Simulation summary

an extra oxygen atom in an interstitial position near the SiO₂/SiC(1-100) boundary (4H polytype) (0.1 Å inside a-SiO₂ from interface 2, Si coordination number 3 (q = +2) and 2 (q = -2)) was studied in HSE06 (remark: one site in one model; includes a wider rearrangement of the stack; the defect moves or rebonds away from this site; this method missed its lab check; includes rebonding), where its Franck–Condon level for +1 → 0 above the valence band top of 4H-SiC equals 2.85 eV, its relaxation energy after the vertical transition from charge +1 to 0 equals 1.67 eV, its Franck–Condon level for 0 → +1 above the valence band top of 4H-SiC equals -0.09 eV, its relaxation energy after the vertical transition from charge 0 to +1 equals 1.27 eV and its mass-weighted atomic displacement on charge capture or emission, ΔQ (+1/0) equals 13.0 amu^½ Å.